1. unsupported (0001) nanosheet of 3 cation layers taken from the wurtzite polymorph of ZnO (P6_3mc), (2×2) surface cell, OH⁻ on the positive face and H⁺ on the negative face, 2 of each added per 36 Å²: HSE06 on r²SCAN+rVV10 geometries (remark: not checked against measurements; sensitive to the arrangement of H) vacuum level step across the film (positive-polarization side minus negative-polarization side) -0.94 eV
2. a free-standing (111) film of 5 cation layers cut from polar orthorhombic (Pca21) ZrO2, polar axis c, with 1 × (O replaced by 2 F) on each face per 46 Å² cell: LDA on r²SCAN+rVV10 geometries (remark: not checked against measurements; it may have no barrier to the lower form; only metastable) vacuum level step across the film (positive-polarization side minus negative-polarization side) -1.16 eV